Simulation summary

Formula; Case; Functional; Quadrupole coupling eQVzz/h of ²⁷Al [MHz]; Net spin on the atom (in its Voronoi cell) [electrons]
AlN; sulfur-on-nitrogen substitution neighboring a zirconium-on-aluminum substitution, charge +1, spin 1/2, about Cs symmetry, nucleus: Al with 4 N at 1.86 to 1.96 Å, 2.84 Å from the atom with the most spin; r²SCAN on HSE06 geometries; -5.29; 0.017
alpha-Al2O3; carbon-on-oxygen substitution neighboring a silicon-on-aluminum substitution, charge +2, spin 1/2, about C1 symmetry, nucleus: Al with 6 O at 1.83 to 2.01 Å, 2.95 Å from the atom with the most spin; DD-PBE0 on HSE06 geometries; 5.83; 0.006